MoPt2-type WPt2 | r2SCAN (remark: not checked against measurements) | combined area of the spin-up and spin-down Fermi surfaces 34.5 Å⁻² | average Fermi velocity 6.70 ×10⁵ m/s | density of states at the Fermi level 0.559 states/(eV atom)